DFT results

| Formula | Symmetry | Case | Method | Remark | Result |
|---|---|---|---|---|---|
| Ga1 Hf4 N2 Na1 Pb2 | P6_3/mmc | - | r²SCAN | - | shear modulus 51 GPa; Young's modulus 130 GPa |
| As1 Cu3 Se4 Si2 | Cm | - | HSE | - | formation energy -0.36 eV per atom |
| Ba1 O5 Sr2 Ti1 | P4/ncc | - | r2SCAN+U | - | volume 15.9 Å³ per atom |
| Cd1 Cu1 Te3 Zn1 | C2/m | - | r2SCAN+rVV10 | - | volume 29.4 Å³ per atom |
| Ni2 Si1 Zn1 | P4/mmm | (110) surface plane, no spin | r²SCAN | - | surface energy 1.46 J/m² |
| Ca3 Cs1 Pt1 | P2_1/c | - | r²SCAN | the magnetic order is undecided | largest atomic moment 0.02 μB; magnetisation 0.01 T; size of the spin polarisation at Fermi level 22 % |
| Cu1 Pd2 | I4/mmm | - | r²SCAN | - | volume 13.8 Å³ per atom |
| B2 Ba2 N2 Pd1 Rh1 | P-4m2 | (001) surface plane | r²SCAN | - | surface energy 0.37 J/m² |